With DFT-r2SCAN, we obtain for neutral selenium on the tellurium site (Se_Te) (site 2 of 3) in trigonal Cd6S2SeTe3 [P3m1] (36-atom cell, from the pure elements) a defect formation enthalpy ΔHf of -0.51 eV. Calculations on bismuth on the zirconium site (Bi_Zr) in monoclinic SrZrGeO5 [C2/c] (1 in 4) with DFT-HSE06 yield a substitutional energy of 8.84 eV. Calculations on antimony on the nickel site (Sb_Ni) in Cr3Si-type V3Ni (12.5% Sb) with DFT-HSE06 yield a DOS within ~0.4 eV of EF of 0.699 states/eV per atom. With DFT-PBEsol, we obtain for the (110) surface plane of monoclinic Pd8Zn2Sb [C2/m] (3.9 Å film) a work function φ of 4.82 eV. Calculations on rhombohedral SrTl2O2 [R-3m] with vdW-DF-cx yield an electron effective mass of 0.23 m_e. Calculations on Mg3CdZn4S8 [Cm] with DFT-HSE06 yield a computed maximum gap around the Fermi energy of 3.302 eV and a computed gap between the highest occupied and lowest unoccupied levels of 3.302 eV. With DFT-HSE06, we obtain for the (100) surface plane of tetragonal YbCuSb2 [P4/nmm] (12.9 Å film) a DOS within ~0.2 eV of EF of 0.336 states/eV per atom. With r²SCAN+rVV10, we obtain for platinum on the nickel site (Pt_Ni) in tetragonal NiIn2Te4 [I-4] (1 in 5) (remark: doubtful: it includes the strain energy of another functional's geometry) a substitutional energy of 0.09 eV. With DFT-r2SCAN, we obtain for lead on the antimony site (Pb_Sb) (4-fold site) in orthorhombic Ca2Rh4InSb3 [C222] (1 in 9) a substitutional energy of 0.94 eV. With DFT-HSE06, we obtain for Ge substituting for Al in B20 PtAl [P213] (1 in 16) a substitutional energy of 1.53 eV. With DFT-HSE06, we obtain for Au2InAlTe4 [I-42m] a mean atomic volume of 31.5 Å^3/atom. With PET-OMat-S (machine-learned potential), we obtain for orthorhombic BaSr2CaS4 [Cmmm] a VRH shear modulus G of 30.45 GPa, a Young's modulus (Voigt–Reuss–Hill average) of 75.33 GPa, a maximum zone-centre vibrational frequency of the computational cell of 243.8 1/cm, an excess enthalpy over a mechanical mixture of Cmmm Sr3CaS4 and Cmmm Ba3CaS4 of -1.205 meV atom⁻¹, a ν_VRH of 0.237 and a polycrystalline longitudinal sound velocity of 4.983 km s⁻¹. With GW (G0W0@PBEsol), we obtain for orthorhombic Ca3ZnO4 [Pmn2_1] a computed maximum gap around the Fermi energy of 3.989 eV and a computed gap between the highest occupied and lowest unoccupied levels of 3.989 eV. Calculations on germanium on the phosphorus site (Ge_P) in triclinic Ag3PO4 [P-1] (1 in 4) with DFT-r2SCAN yield a unit cell dimension a of 4.969 angstrom, a b-axis lattice constant of 5.538 angstrom, a c lattice constant of 9.365 angstrom, a mean dopant-site bond length (CN = 4) of 1.764 angstrom and a volume change per atom of 0.306 %. With DFT-r2SCAN, we obtain for the (010) surface of Hf3Ni2Zn9 [Immm] (9.1 Å film) a DOS within ~0.2 eV of EF of 0.594 states/eV per atom. With vdW-DF2, we obtain for Sr6PtBi2 [P-62m] a DOS within ~0.4 eV of EF of 0.597 states/eV per atom. Calculations on tetragonal Be2GeSiAs4 [I-4] with DFT-HSE06 yield a ΔEf of -0.29 eV/atom. Calculations on the (100) surface plane of monoclinic In2AlAs3 [C2] (18.9 Å film) with SOGGA (remark: doubtful: it includes the strain energy of another functional's geometry) yield a γ_surf of 0.68 J m-2. Calculations on neutral interstitial chlorine (Cl_i) in monoclinic AgTl2CrCl6 [C2/m] (30-atom cell) with PBEsol+DMFT yield a largest persistent d-electron local moment in the paramagnet of 3.032 μ_B and a largest instantaneous d-shell moment m_inst of 3.219 μ_B. With DFT-PBEsol, we obtain for monoclinic HfNb2MoC4 [C2/m] a ΔEf of -0.56 eV/atom. Calculations on SrYZn2Ga2 [P-3m1] with MACE-MPA-0 (machine-learned potential) yield a VRH shear modulus G of 37.25 GPa, a Young's modulus (Voigt–Reuss–Hill average) of 89.18 GPa, an elastic constant C11 of 126.5 GPa, an elastic constant C12 of 26.58 GPa, an elastic constant C13 of 25.97 GPa and an elastic constant C33 of 59.09 GPa. With DFT-HSE06, we obtain for the (110) surface plane of tetragonal NiAg8 [I4/mmm] (12.0 Å film) (remark: doubtful: it includes the strain energy of another functional's geometry) a γ_surf of 0.81 J m-2. Calculations on the (11-20) surface plane of rhombohedral Ba2ZnAl [R3m] (6.7 Å film) with DFT-r2SCAN yield a work function φ of 2.61 eV. Calculations on Au substituting for Pd in Ta3Pd2 [I4/mmm] (25% Au) with DFT-HSE06 yield a DOS within ~0.4 eV of EF of 0.533 states/eV per atom. With DFT-r2SCAN, we obtain for cubic Sr2ScTiO6 [Fm-3m] a ΔEf of -3.26 eV/atom. With r²SCAN+SOC, we obtain for the (001) surface plane of orthorhombic CaZnSn [Pnma] (4.0 Å film) an ionisation energy of 2.89 eV. With DFT-HSE06, we obtain for orthorhombic Ag2Al2TeSe3 [Fmm2] a θD from elastic constants of 216.2 K. With SCAN+rVV10, we obtain for the (100) surface plane of monoclinic HgGeSe [P2_1/m] (15.7 Å film) a work function φ of 4.36 eV. Calculations on the (110) surface plane of orthorhombic NaO [Cmce] (4.3 Å film) with DFT-r2SCAN yield an ionisation energy of 3.32 eV. With r²SCAN+D3(BJ), we obtain for the (100) surface plane of tetragonal Ti8Ta [I4/mmm] (8.7 Å film) a work function φ of 3.25 eV. With WC, we obtain for rhombohedral Sn2BiSbSe6 [R3] (remark: doubtful: it includes the strain energy of another functional's geometry) an excess enthalpy over a mechanical mixture of R-3 SnBiSe3 and R-3 SnSbSe3 of -2.160 meV atom⁻¹. Calculations on the (11-20) surface plane of rhombohedral CaHgBr2 [R-3m] (6.2 Å film) with rev-vdW-DF2 (remark: doubtful: it includes the strain energy of another functional's geometry) yield a γ_surf of 0.35 J m-2.